r²SCAN predicts that intermetallic CaZn₅Al₇ (Imm2) has an elastic stiffness C44 of 16.2 GPa, an elastic stiffness C55 of 18.2 GPa and an elastic stiffness C66 of 20.3 GPa.

r2SCAN+rVV10 gives C₁₈H₂₆Lu₂N₂O₂₀ (P1̄) an elastic stiffness C24 of -1.9 GPa, an elastic stiffness C25 of -0.2 GPa, an elastic stiffness C26 of 4.6 GPa, an elastic stiffness C34 of -11.1 GPa, an elastic stiffness C35 of 15.1 GPa and an elastic stiffness C36 of -0.6 GPa.